Calculated properties

| Formula | Symmetry | Functional | Result |
|---|---|---|---|
| ZrPt2Cu2 | #12 | r2SCAN | stiffness matrix element C44 73.4 GPa; stiffness matrix element C55 48.1 GPa; stiffness matrix element C66 95.5 GPa; stiffness matrix element C15 45.5 GPa; stiffness matrix element C25 -15.3 GPa; stiffness matrix element C35 -17.0 GPa |
| Y3IrPt2In2Sn | #38 | r2SCAN | stiffness matrix element C44 45.1 GPa; stiffness matrix element C55 51.9 GPa; stiffness matrix element C66 54.2 GPa |